Simulation summary

HfPtS3Se, sheet | GW (G₀W₀@r2SCAN) | computed widest gap near the Fermi level: 2.370 eV | computed gap between filled and empty levels: 2.370 eV